{"formula": "cubic NbFeRuSn", "sg": "F-43m", "xc": "r2SCAN", "absorption cross section per particle volume (C_abs/V) for a small sphere immersed in water, 400 to 700 nm [μm²/μm³]": 8.2, "absorption cross section per particle volume (C_abs/V) for a small sphere immersed in water, 700 to 1350 nm [μm²/μm³]": 3.6}